Computed values

compound & case & functional & remark & result \\
\hline
alpha-quartz SiO$_{2}$ & complex of a Hf dopant on a Si site and an O vacancy (HfSi–VO), spin state with total moment 1 μB for defect charge +1 and 0 μB for defect charge 0 & HISS & one charge is never the lowest (negative U); such barriers missed their lab check, and real ones can be far lower & classical capture barrier from the configuration-coordinate curves (hole capture at charge 0) 0.60 eV; Marcus capture barrier (hole capture at charge 0) 0.40 eV \\
amorphous InGaZnO$_{4}$ with a low mass density of 5.24 g cm⁻³ & O atom (neighbours Ga at 1.96 Å (which has 5 O), In at 2.07 Å (5 O), In at 2.08 Å (4 O); 3.39 Å from the defect) at an O vacancy (charge +1; the missing O was bonded to 2 In and 1 Ga; nearest metals In at 1.9 Å, In at 2.0 Å, Ga at 2.1 Å, Ga at 2.9 Å and In at 3.5 Å) & LAK on r2SCAN geometries & not checked against measurements; a learned potential made the glass; this form is never the stable one in HSE06 & isotropic ¹⁷O hyperfine coupling -66.3 MHz; principal ¹⁷O hyperfine value (smallest in size) -55.2 MHz; principal ¹⁷O hyperfine value (middle in size) -55.7 MHz; principal ¹⁷O hyperfine value (largest in size) -87.9 MHz \\
amorphous HfO2 with 6.7 OH per nm² & surface Hf atom (bonded to 6 O, and to N of the adsorbate; 3.2 Å below the adsorbate-free surface's top heavy atom) beside intact adsorbed NEt3, coverage 0.84 per nm² & PBEsol ΔSCF on r2SCAN+rVV10 geometries & its lab check passed, but had no case like this; one small patch, and a learned potential made the glass; less sure for a transition metal in a compound & core-level Hf 4f7/2 binding-energy shift (relative to the substrate's own line) 0.23 eV \\